Calculated properties

[rev-vdW-DF2] interstitial C at the coincidence interface of Al3Sc(111) with two sheets of graphene, one solute per 0.87 nm² of interface, 3:16 surface-cell match, rotation angle 30°, graphene under 1.8% and 1.8% in-plane strain (remark: the same calculation in r2SCAN missed its lab check; an idealized interface, with no sites tried inside the graphene): Rice-Wang change in the work of separation per solute atom (negative if embrittling) (solute on the graphene fracture surface) = 5.87 eV
[ωB97X-D3(BJ)] gaseous SnH3(vinyl)⁻, doublet, anion of: trihydrido(vinyl)tin (remark: the ion is at best metastable): shortest Sn-H distance (center to ligand) = 1.756 Å, longest Sn-H distance (center to ligand) = 1.882 Å, Sn-C distance (center to ligand) = 2.275 Å, smallest C-Sn-H angle = 93 degrees, largest C-Sn-H angle = 164 degrees, smallest H-Sn-H angle = 94 degrees
[scalar-relativistic PBE0] an isolated pair of neutral Pt and Au atoms, lowest electronic state found, relative to the separate atoms (remark: not checked against measurements; lacks spin-orbit coupling, which matters here): interaction energy (2 Å apart) = 0.845 eV, interaction energy (2.2 Å apart) = -1.533 eV, interaction energy (2.4 Å apart) = -2.205 eV
[HSE06 on r2SCAN geometries] low-density amorphous InGaZnO4 (4.75 g/cm³), In atom (bonded to 5 O at 2.03 to 2.20 Å), pristine structure from quench run 7 (remark: such values missed their lab check, which had only other elements; a learned potential made the glass): quadrupole coupling C_Q of ¹¹⁵In = 173 MHz
[scalar-relativistic MP2] an isolated pair of neutral B and I atoms, lowest electronic state found, relative to the separate atoms (remark: not checked against measurements): interaction energy (0.5 Å apart) = 600.6 eV, interaction energy (0.6 Å apart) = 350.7 eV, interaction energy (0.7 Å apart) = 212.9 eV, interaction energy (0.8 Å apart) = 135.3 eV, interaction energy (0.9 Å apart) = 89.12 eV, interaction energy (1 Å apart) = 58.97 eV
[scalar-relativistic ωB97M-V] isolated neutral Se–Pt atom pair, lowest state found, referenced to the free atoms (remark: not checked against measurements): interaction energy (0.35 Å apart) = 9075.1 eV, interaction energy (0.4 Å apart) = 6233.0 eV, interaction energy (0.45 Å apart) = 4399.5 eV, interaction energy (0.5 Å apart) = 3138.4 eV, interaction energy (0.6 Å apart) = 1644.4 eV, interaction energy (0.7 Å apart) = 927.2 eV
[DFT-r2SCAN] polar Pca2₁ phase of HfO2 with 6.25 cat.% Si, stress-free, single Hf30Si2O64 special quasirandom structure, collective polarization reversal through the Pbcm intermediate with oxygen crossing the cation planes (remark: not checked against measurements): switching barrier = 201.0 meV per formula unit, energy of the reversed state relative to the start, with the dopants left in place = 0.1 meV per formula unit, spontaneous polarization (half the charge switched along c) = 83.2 μC/cm²
[ωB97M-V//ωB97X-D3(BJ)] gas-phase dissociative electron attachment e⁻ + HfCl3(OiPr) → HfCl2(OiPr)⁻ + Cl (remark: not checked against measurements): thermochemical threshold energy at 0 K = 4.38 eV
[ωB97M-V/SMD//B3LYP-D4] second transition state in the aqueous cleavage of the Si-C bond of Si(OSiH3)3-CH3 (a cluster model of a low-k organosilicate) by OH⁻, 3 further explicit waters, etchant at 1 mol/L, associative path; at this point: Si-C breaks and H transfer: Si-C Wiberg bond order (bond to the leaving group) = 0.23, intrinsic atomic orbital charge on the central Si = 1.86 e, intrinsic atomic orbital charge on the leaving C = -1.02 e
[RPBE-D3//r2SCAN+rVV10] HfBr4 adsorbed on dehydrated a-SiO2 with strained, exposed Si sites and a free OH density of 1.4 nm⁻², coverage 0.69 per nm², reacted: split into HfBr3 (on O and Si) and Br (on Si), 1 Br-Hf bond opened (remark: the same calculation in r2SCAN+rVV10 missed its lab check; one small patch, and a learned potential made the glass; the surface is metastable, as it has a lower form; other products may be lower): reactive adsorption energy from the gas (negative if exothermic) = -3.22 eV
[r2SCAN+rVV10//rev-vdW-DF2] Ti(NH3)F4(ads) → Ti(NH2)F4(ads) + H(ads) on TiN(100) with mixed N/Ti termination (remark: the same calculation in rev-vdW-DF2 missed its lab check): activation barrier from the adsorbed reactant = 1.49 eV
[LAK on r2SCAN geometries] amorphous In-Ga-Zn oxide (In:Ga:Zn = 2:1:1), 18 Ga atoms, defect-free, quenched sample 5 (remark: such values missed their lab check; a learned potential made the glass): mean size of the quadrupole coupling C_Q of ⁷¹Ga (over all) = 16.0 MHz, mean size of the quadrupole coupling C_Q of ⁷¹Ga (over the 17 bonded to 4 O) = 16.3 MHz
[PBEsol on r2SCAN+rVV10 geometries] O-for-N substitution at the (21-30) 180° domain wall of wurtzite-structure AlN, charge state +1, one defect per 82 Å² of an IDB* kinked every 2½ cells, wall step displacing the kinks, +2% biaxial strain perpendicular to the polarization (remark: not checked against measurements; uncorrected for its images' field, which can attract the wall): barrier for the wall to step through the defect (easier direction) = 0.604 eV, barrier for the wall to step through the defect (harder direction) = 0.605 eV, highest overall climb for the wall to pass the defect (easier direction) = 0.869 eV, highest overall climb for the wall to pass the defect (harder direction) = 0.917 eV
[PBEsol + Boltzmann transport with a constant relaxation time] rock-salt AgF in Fm-3m, r2SCAN structure (remark: the same calculation in r2SCAN missed its lab check on Hall coefficients for a constant mean free path; it has a gap, or nearly one, in some functional, so may be no metal; the lattice has imaginary phonons at 295 K in one or more functionals): ordinary weak-field Hall coefficient at 295 K (negative if electron-like) = -55.9 ×10⁻¹⁰ m³/C
[optB88-vdW//rev-vdW-DF2] the reaction CHC* → C2* + H* on Al-terminated θ-CuAl2(001) (remark: the same calculation in rev-vdW-DF2 missed its lab check; the surface itself rearranges): activation barrier from the adsorbed reactant = 0.78 eV
[HSE06 on r2SCAN+rVV10 geometries] Ca-Si co-doped h-BN-like AlN (16.7% Ca, 16.7% Si of cation sites), constrained to be planar, zero stress, one Al32Ca8Si8N48 special quasirandom structure (SQS) (remark: this method missed its lab check): theoretical band gap (counting any defect levels) = 3.43 eV
[r2SCAN on r2SCAN+rVV10 geometries] bare Mo(110), C atom (bonded to 2 H, C and Ru; one of 2 alike) of intact adsorbed tricarbonyl(2,3-dimethylbutadiene)ruthenium, coverage 0.89 per nm² (remark: at best metastable, as a reacted form is lower): Bader charge of C (ground state) = -0.12 e, Bader charge of C (with the core hole, counting its charge) = -1.19 e, adsorbate's gain of Bader electrons with the core hole (which overstates the charge transfer) = 0.81, range of the initial-state C 1s shifts over the like atoms (highest less lowest) = 0.08 eV
[DFT-HSE06] β-Si3N4 in P63/m, P on Si's site next to interstitial O, charge 0, spin 1/2, about Cs symmetry, nucleus: N with 3 Si at 1.73 Å, 2.8 Å from the atom with the most spin, mean of 2 alike: net p spin on the atom (in its PAW sphere) = 0.012 electrons
[transition-state theory on CCSD(T)//PBE0-D3(BJ)] the gas-phase reaction GeCl3(OtBu) → GeCl3(OH) + Me2C=CH2 (remark: not checked against measurements): log10 of the high-pressure rate constant in s⁻¹ (200 °C) = -9.1, log10 of the high-pressure rate constant in s⁻¹ (300 °C) = -5.0, log10 of the high-pressure rate constant in s⁻¹ (400 °C) = -2.2
[rev-vdW-DF2] elementary step CCN* → CN* + C* on CoAl(110) with mixed Al/Co termination (remark: not checked against measurements): reaction energy (each species adsorbed separately) = -0.58 eV
[scalar-relativistic PBE0] isolated neutral S–Xe atom pair, lowest state found, referenced to the free atoms (remark: not checked against measurements): interaction energy (0.25 Å apart) = 8997.4 eV, interaction energy (0.3 Å apart) = 5998.4 eV, interaction energy (0.35 Å apart) = 4064.2 eV, interaction energy (0.4 Å apart) = 2851.9 eV, interaction energy (0.45 Å apart) = 2074.6 eV, interaction energy (0.5 Å apart) = 1559.0 eV
[ωB97M-V/SMD//B3LYP-D4 with no outer waters] [Ga(C2H4N4)(H2O)5]³⁺(aq), octahedral, singlet, ligand bound by 1 ring N, protonated at ring N; ligand, in any protonation state: 3-amino-1,2,4-triazole: HOMO energy = -9.480 eV, LUMO energy (may be a diffuse state) = 0.147 eV, continuum solvation energy = -1883.4 kJ/mol, dipole moment (about the center of mass) = 17.07 D
[ωB97M-V//ωB97X-D3(BJ)] gaseous 1,2,4,5-C6H2F4, name: 1,2,4,5-tetrafluorobenzene: C 2p share of the orbital emptied by vertical ionization = 73 %, F 2p share of the orbital emptied by vertical ionization = 23 %, share of the orbital emptied by vertical ionization that lies outside the free atoms' occupied shells = 5 %, root-mean-square radius of the orbital emptied by vertical ionization = 1.9 Å
[r2SCAN+rVV10//rev-vdW-DF2] surface reaction CH3NCHO_ads → CH3NCO_ads + H_ads on single-crystal Cu(111) (remark: not checked against measurements): reaction energy (each species adsorbed separately) = 0.81 eV
[r2SCAN ΔSCF on r2SCAN+rVV10 geometries] Si(100)-(2×1):H,OH with one of each on every dimer and all OH along the same edge of the row, surface O atom (bonded to H and Si, and to Al of the adsorbate; donating an H bond to O; level with the adsorbate-free surface's top heavy atom) beside intact adsorbed AlMe2Cl, areal coverage of 0.85 per square nanometer (remark: its lab check passed, but had no case like this): core-level O 1s binding energy (from the vacuum level of the adsorbate-free surface, calibrated to one measured line) = 537.56 eV
[r2SCAN-D4//ωB97X-D3(BJ)] the gas-phase reaction C6H5NH2 + Si(CH3)(OSiH3)3 → CH4 + Si(OSiH3)3(NHC6H5), second reactant: a molecular model of a methyl; surface modeled: a low-k organosilicate (remark: not checked against measurements): reaction enthalpy at 298 K = -72.0 kJ/mol
[B2GP-PLYP-D3(BJ)//ωB97X-D3(BJ)] gas-phase electron-impact dissociative ionization GaO + e⁻ → O⁺ + Ga + 2e⁻ (remark: not checked against measurements): thermochemical threshold energy at 0 K = 17.64 eV
[a collision-limit estimate on ωB97M-V//PBE0-D3(BJ)] gas-phase reaction CoCl2(SMe2) → CoCl2 + Me2S (remark: not checked against measurements): log10 of an upper bound on the high-pressure rate constant in s⁻¹ (200 °C) = 6.8, log10 of an upper bound on the high-pressure rate constant in s⁻¹ (300 °C) = 8.5, log10 of an upper bound on the high-pressure rate constant in s⁻¹ (400 °C) = 9.7
[transition-state theory on r2SCAN+rVV10] Si0.5Ge0.5(100)-(2×1):Cl (1 Cl per dimer atom), BCl3 adsorbed, at a gas pressure of 10 Pa, in a 1.22 nm² simulation cell (remark: not checked against measurements; one random arrangement of the alloy): log10 of the equilibrium fractional coverage by the intact molecule, ignoring reactions (250 °C) = -9.5
[PBE0-D3(BJ)//ωB97X-D3(BJ)] the gas-phase dissociative electron attachment e⁻ + TaMeCl → TaMe⁻ + Cl (remark: not checked against measurements; a ground state's spin is unsure): thermochemical threshold energy at 0 K = 4.32 eV
[DFT-r2SCAN] In-Ga-Zn oxide (amorphous, 1:4:1 metal atomic ratio), Ga atom (bonded to 4 O; to 5 O without the defect; 3.40 Å from the defect) at an O vacancy (charge 0; the missing O was bonded to 1 In and 2 Ga; nearest metals Ga at 1.3 Å, Ga at 1.6 Å, In at 2.2 Å, In at 3.4 Å and Ga at 3.4 Å) (remark: such values missed their lab check; a learned potential made the glass): quadrupole coupling C_Q of ⁷¹Ga = 13.9 MHz, field-gradient asymmetry η = 0.41
[LC-ωPBE-D3(BJ)/SMD//B3LYP-D4 with no outer waters] aqueous binding of C2O4²⁻ to [Sr(H2O)9]²⁺ yielding [Sr(C2O4)(H2O)6] + 3 H2O, ligand, in any protonation state: oxalate (remark: the same calculation in ωB97M-V/SMD missed its lab check; the method's mean absolute error on like measurements is 8.8 log units): log10 of the binding constant at 25 °C = 8.5